Computed values

[PBEsol ΔSCF on r2SCAN+rVV10 geometries] adsorbate-free β-Si3N4(0001), surface Si atom (bonded to 3 N, and to Cl of the adsorbate; 0.3 Å below the adsorbate-free surface's top heavy atom) beside reacted SiHCl3 (split into Cl2HSi (on N and Si) and Cl (on Si)), coverage 0.67 per nm² (remark: its lab check passed, but had no case like this; the surface is metastable, as it has a lower form; other products may be lower): core-level Si 2p3/2 binding energy (from the vacuum level of the adsorbate-free surface, calibrated to one measured line) = 107.20 eV, core-level Si 2p3/2 binding-energy shift (relative to the substrate's own line) = 0.48 eV
[HSE06 ΔSCF on r2SCAN+rVV10 geometries] Si0.5Ge0.5(100)-(2×1), with one H on each dimer atom, surface Si atom (bonded to H, Si and Ge, and to Cl of the adsorbate; 0.1 Å below the adsorbate-free surface's top heavy atom) beside reacted InCl3 (inserted into a surface Ge-Si bond), coverage 0.82 per nm² (remark: its lab check passed, but had no case like this; one random arrangement of the alloy; other products may be lower): core-level Si 2p3/2 binding energy (from the vacuum level of the adsorbate-free surface, calibrated to one measured line) = 105.24 eV, core-level Si 2p3/2 binding-energy shift (relative to the substrate's own line) = 1.24 eV
[r2SCAN ΔSCF on r2SCAN+rVV10 geometries] surface-fluorinated (-111)-oriented monoclinic HfO2 (fluorine areal density 18.3 nm⁻²), Si atom (bonded to 3 H and N; Si-N 1.70 Å) of intact adsorbed trisilylamine, coverage 0.76 per nm² (remark: its lab check passed, but had no case like this; the surface is metastable, as it has a lower form; a bond of the surface opens): core-level Si 2p3/2 binding energy (from the vacuum level of the adsorbate-free surface, calibrated to one measured line) = 107.23 eV
[HSE06 ΔSCF on r2SCAN+rVV10 geometries] amorphous Al2O3 bearing 7.2 OH groups per square nanometer, Si atom (bonded to 4 O) of intact adsorbed Si(OEt)4, coverage 0.45 per nm² (remark: its lab check passed, but had no case like this; one small patch, and a learned potential made the glass; the surface is metastable, as it has a lower form): core-level Si 2p3/2 binding energy (from the vacuum level of the adsorbate-free surface, calibrated to one measured line) = 108.36 eV
[r2SCAN ΔSCF on r2SCAN+rVV10 geometries] bare C54-TiSi2(001), Si atom (bonded to 4 O, and to Si of the surface) of intact adsorbed Si(OEt)4, coverage 0.64 per nm² (remark: its lab check passed, but had no case like this; the thin slab distorts; the surface is metastable, as it has a lower form): core-level Si 2p3/2 binding energy (from the Fermi level, calibrated to one measured line) = 101.64 eV, core-level Si 2p3/2 binding-energy shift (relative to the substrate's own line) = 2.67 eV, initial-state part of the Si 2p3/2 shift (relative to the substrate's own line) = 1.63 eV, final-state (screening) part of the Si 2p3/2 shift (relative to the substrate's own line) = 1.04 eV
[RPBE ΔSCF on r2SCAN+rVV10 geometries] bare TiN(100), Si atom (in C4H12NSi; bonded to 2 H and N, and to N of the surface) of the adsorbed product of the step SiH2(NHtBu)2 → SiH2(NHtBu)* + NHtBu*, coverage 0.86 per nm² (remark: its lab check passed, but had no case like this; the program warned about the relaxation's electronic state; the product may have lower forms; the hole is probably overscreened in this small cell): core-level Si 2p3/2 binding energy (from the Fermi level, calibrated to one measured line) = 101.97 eV
[PBEsol ΔSCF on r2SCAN+rVV10 geometries] a-SiO2 (4.1 F/nm²), surface Si atom (bonded to 3 O and F, and to O of the adsorbate; 1.3 Å below the adsorbate-free surface's top heavy atom) beside intact adsorbed Hf(MeCp)2Me(OMe), coverage 0.69 per nm² (remark: its lab check passed, but had no case like this; one small patch, and a learned potential made the glass; the surface is metastable, as it has a lower form; partly dissociated, with a bond stretched by over 18%): core-level Si 2p3/2 binding energy (from the vacuum level of the adsorbate-free surface, calibrated to one measured line) = 109.05 eV, core-level Si 2p3/2 binding-energy shift (relative to the substrate's own line) = -0.20 eV
[r2SCAN ΔSCF on r2SCAN+rVV10 geometries] Pt(111), with a quarter layer of O in fcc hollows (2×2), Si atom (in C3H9Si; bonded to 3 C, and to O of the surface) of reacted SiMe3Cl (split into C3H9Si (on O) and Cl (on Pt)), coverage 0.94 per nm² (remark: its lab check passed, but had no case like this; other products may be lower): core-level Si 2p3/2 binding energy (from the Fermi level, calibrated to one measured line) = 99.98 eV
[RPBE ΔSCF on r2SCAN+rVV10 geometries] bare W(110), Si atom (in C5H13O2Si; bonded to 2 O and C, and to W of the surface) of reacted Si(nPr)(OMe)3 (split into C5H13O2Si (on W) and CH3O (on W)), coverage 0.67 per nm² (remark: its lab check passed, but had no case like this; other products may be lower): core-level Si 2p3/2 binding energy (from the Fermi level, calibrated to one measured line) = 100.82 eV
[PBEsol ΔSCF on r2SCAN+rVV10 geometries] bare NiSi(010), in the setting Pnma, whose b is the shortest axis, surface Si atom (bonded to 4 Ni and Si, and to C of the adsorbate; level with the adsorbate-free surface's top heavy atom) beside intact adsorbed Ru(EtCp)2, coverage 0.44 per nm² (remark: its lab check passed, but had no case like this; the thin slab distorts; the surface is metastable, as it has a lower form; partly dissociated, with a bond stretched by over 18%): core-level Si 2p3/2 binding energy (from the Fermi level, calibrated to one measured line) = 99.64 eV, core-level Si 2p3/2 binding-energy shift (relative to the substrate's own line) = -0.13 eV
[r2SCAN ΔSCF on r2SCAN+rVV10 geometries] clean Si(111)(2×2), adatom–rest-atom model, surface Si atom (bonded to 3 Si, and to In of the adsorbate; 1.1 Å below the adsorbate-free surface's top heavy atom) beside reacted InMe3 (split into CH3In (on Si) and 2 × CH3 (on Si)), coverage 0.65 per nm² (remark: its lab check passed, but had no case like this; the real surface's full reconstruction is left out; other products may be lower): core-level Si 2p3/2 binding energy (from the vacuum level of the adsorbate-free surface, calibrated to one measured line) = 103.55 eV, core-level Si 2p3/2 binding-energy shift (relative to the substrate's own line) = -0.52 eV, initial-state part of the Si 2p3/2 shift (relative to the substrate's own line) = -0.45 eV, final-state (screening) part of the Si 2p3/2 shift (relative to the substrate's own line) = -0.07 eV
[HSE06 ΔSCF on r2SCAN+rVV10 geometries] Ge(100)-2×1 surface saturated with H–Ge–Ge–OH dimers, all oriented the same way within a row, Si atom (in C4H13N2Si; bonded to H and 2 N, and to O of the surface) of the adsorbed product of the step O-H* + SiH(NMe2)3 → O-SiH(NMe2)2* + HNMe2, coverage 0.78 per nm² (remark: its lab check passed, but had no case like this; the product may have lower forms): core-level Si 2p3/2 binding energy (from the vacuum level of the adsorbate-free surface, calibrated to one measured line) = 105.78 eV